Formula  Symmetry  System  Method  Average outward breathing displacement of the defect's nearest neighbours [angstrom]  max. displacement of host atoms [angstrom]
ScZnAlO4  R3m  V(Zn) (q = 0), 28 atoms/cell  PBEsol  0.150  0.158